Calculated properties

Formula	Symmetry	Case	Method	Ionisation energy [eV]
ilmenite-type MgSnO3	R-3	(0001) surface, 9.5 Å film	DFT-PBE	6.10